{"compound": "manganese tribromide (MnBr₃)", "space_group": "P3̄1m, #162", "method": "r2SCAN+rVV10", "largest atomic moment [μB]": 3.91, "magnetisation [T]": 0.43, "size of the spin polarisation at Fermi level [%]": 100, "lead of parallel spins over the best other order [meV per magnetic atom]": 4}
{"compound": "Nb₂Pb₁₅S₃", "space_group": "P6̄m2, #187", "method": "r2SCAN+rVV10", "net moment [μB per atom]": 0.00}